Calculated properties

Zr2GeSiO8 (I-4), -1.5% biaxial strain in the (110) plane by PBE -> atomic volume 10.2 Å^3/atom